DFT results

When calcium gluconate (C12H22CaO14) (space group C2) is calculated with r2SCAN+rVV10, the minimum hydrogen–oxygen bond distance d_min is 0.98 Å, the minimum hydrogen–carbon bond distance d_min is 1.09 Å, the minimum carbon–oxygen bond distance d_min is 1.26 Å and the minimum calcium–oxygen bond distance d_min is 2.39 Å. We ran r2SCAN meta-GGA on calcium pyroarsenate (Ca2As2O7) (space group P-1) and found that its stiffness coefficient c24 is 3.3 GPa, its stiffness coefficient c25 is -4.1 GPa, its stiffness coefficient c26 is -14.1 GPa, its stiffness coefficient c34 is -9.1 GPa, its stiffness coefficient c35 is 10.0 GPa and its stiffness coefficient c36 is -10.4 GPa.